Crystal	Functional	Remark	Result
WF6* + SiI3* → WF5* + SiFI3* on tetragonal WSi2(112) (Si termination)	harmonic transition-state theory on r2SCAN+rVV10//rev-vdW-DF2	the same calculation in rev-vdW-DF2 missed its lab check on barriers; DFT didn't follow the whole path; further bonds break past the saddle	200 °C forward rate constant per site at unit coverages, log10(k/s⁻¹) -0.9; 300 °C forward rate constant per site at unit coverages, log10(k/s⁻¹) 1.4; 400 °C forward rate constant per site at unit coverages, log10(k/s⁻¹) 3.0; log10 kb (s⁻¹ per site, unit coverages) at 300 °C 5.3
*CHCHCCHO + *O → *CHCHCCO + *OH on Cu(111)	harmonic transition-state theory on r2SCAN+rVV10//rev-vdW-DF2	the same calculation in rev-vdW-DF2 missed its lab check on barriers	200 °C forward rate constant per site at unit coverages, log10(k/s⁻¹) -1.5; 300 °C forward rate constant per site at unit coverages, log10(k/s⁻¹) 1.1; 400 °C forward rate constant per site at unit coverages, log10(k/s⁻¹) 2.9; log10 kb (s⁻¹ per site, unit coverages) at 300 °C -1.6
CCCC* dissociation to 2 C2* on the Si termination of CoSi2(111)	harmonic transition-state theory on rev-vdW-DF2	this method missed its lab check on barriers; the surface itself rearranges	log₁₀ of the forward rate constant kf (s⁻¹) at 200 °C 6.4; log₁₀ of the forward rate constant kf (s⁻¹) at 300 °C 7.7; log₁₀ of the forward rate constant kf (s⁻¹) at 400 °C 8.6; log10 kb (s⁻¹ per site, unit coverages) at 300 °C 9.5
reaction cyclo[CH(SiCl)CHCHCHCH]* → cyclo[CH(Si)CHCHCHCH]* + Cl* on Si/Ti-terminated C54-TiSi2(131) (axes a < b < c)	harmonic transition-state theory on rev-vdW-DF2	this method missed its lab check on barriers; the barrier may be too low, as DFT didn't follow the whole path	log₁₀ of the forward rate constant kf (s⁻¹) at 200 °C 8.4; log₁₀ of the forward rate constant kf (s⁻¹) at 300 °C 9.2; log₁₀ of the forward rate constant kf (s⁻¹) at 400 °C 9.7; log10 kb (s⁻¹ per site, unit coverages) at 300 °C 0.3
decomposition SiICH2CHCH2* → SiCH2CHCH2* + I* over Si-terminated PtSi(011), indexed with b < a < c	harmonic transition-state theory on RPBE//rev-vdW-DF2	-	log₁₀ of the forward rate constant kf (s⁻¹) at 200 °C 8.0; log₁₀ of the forward rate constant kf (s⁻¹) at 300 °C 8.8; log₁₀ of the forward rate constant kf (s⁻¹) at 400 °C 9.4; log10 kb (s⁻¹ per site, unit coverages) at 300 °C 5.4
the reaction MoO(HCl)(NH2)Cl2* → MoO(NH2)Cl2* + HCl* on Mo/N-terminated β-Mo2N(001)	harmonic transition-state theory on RPBE//rev-vdW-DF2	the saddle is mainly another motion than the bond's breaking	log₁₀ of the forward rate constant kf (s⁻¹) at 200 °C 9.3; log₁₀ of the forward rate constant kf (s⁻¹) at 300 °C 10.2; log₁₀ of the forward rate constant kf (s⁻¹) at 400 °C 10.8; log10 kb (s⁻¹ per site, unit coverages) at 300 °C 9.9
the reaction Ru(OH)* → RuO* + H* on Ru(10-11)	harmonic transition-state theory on optB88-vdW//rev-vdW-DF2	the same calculation in rev-vdW-DF2 missed its lab check on barriers; a much lower path may exist	log₁₀ of the forward rate constant kf (s⁻¹) at 200 °C -1.0; log₁₀ of the forward rate constant kf (s⁻¹) at 300 °C 1.2; log₁₀ of the forward rate constant kf (s⁻¹) at 400 °C 2.8; log10 kb (s⁻¹ per site, unit coverages) at 300 °C 1.6
reaction between surface-bound MoH2 and one hydrogen adatom that leaves MoH and H2 adsorbed on the Si-terminated (10-11) face of hexagonal MoSi2	harmonic transition-state theory on optB88-vdW//rev-vdW-DF2	the same calculation in rev-vdW-DF2 missed its lab check on barriers; the surface itself rearranges; an adsorbed atom has sunk below the surface; the saddle is only one stage's, and another may be higher; DFT didn't follow the whole path	200 °C forward rate constant per site at unit coverages, log10(k/s⁻¹) 5.1; 300 °C forward rate constant per site at unit coverages, log10(k/s⁻¹) 6.6; 400 °C forward rate constant per site at unit coverages, log10(k/s⁻¹) 7.7
reaction CoCp(CO)* → Co(CO)* + (Cp)* on Co/Si-terminated CoSi(100)	harmonic transition-state theory on optB88-vdW//rev-vdW-DF2	the same calculation in rev-vdW-DF2 missed its lab check on barriers	log₁₀ of the forward rate constant kf (s⁻¹) at 200 °C 1.0; log₁₀ of the forward rate constant kf (s⁻¹) at 300 °C 3.2; log₁₀ of the forward rate constant kf (s⁻¹) at 400 °C 4.8; log10 kb (s⁻¹ per site, unit coverages) at 300 °C 9.8
the reaction Al(CH3)F2* → AlF2* + CH3* on Al/Ni-terminated NiAl(110)	harmonic transition-state theory on optB88-vdW//rev-vdW-DF2	the same calculation in rev-vdW-DF2 missed its lab check on barriers	log₁₀ of the forward rate constant kf (s⁻¹) at 200 °C 3.4; log₁₀ of the forward rate constant kf (s⁻¹) at 300 °C 5.1; log₁₀ of the forward rate constant kf (s⁻¹) at 400 °C 6.2; log10 kb (s⁻¹ per site, unit coverages) at 300 °C 12.0; log10 γ at 300 °C, γ = reaction probability per gas-surface collision 0.0
*CHCHCHCCHCHO + *O → *CHCHCHCCHCO + *OH on Ir(111)	harmonic transition-state theory on r2SCAN+rVV10//rev-vdW-DF2	the same calculation in rev-vdW-DF2 missed its lab check on barriers	200 °C forward rate constant per site at unit coverages, log10(k/s⁻¹) -4.2; 300 °C forward rate constant per site at unit coverages, log10(k/s⁻¹) -1.2; 400 °C forward rate constant per site at unit coverages, log10(k/s⁻¹) 1.0; log10 kb (s⁻¹ per site, unit coverages) at 300 °C -4.0
reaction Hf(N(CH3)2)(NH)* → Hf(N(CH3)2)* + NH* on Hf/N-terminated HfN(100)	harmonic transition-state theory on optB88-vdW//rev-vdW-DF2	the same calculation in rev-vdW-DF2 missed its lab check on barriers; the program warned about an electronic state	log₁₀ of the forward rate constant kf (s⁻¹) at 200 °C -12.1; log₁₀ of the forward rate constant kf (s⁻¹) at 300 °C -7.8; log₁₀ of the forward rate constant kf (s⁻¹) at 400 °C -4.7; log10 kb (s⁻¹ per site, unit coverages) at 300 °C 11.3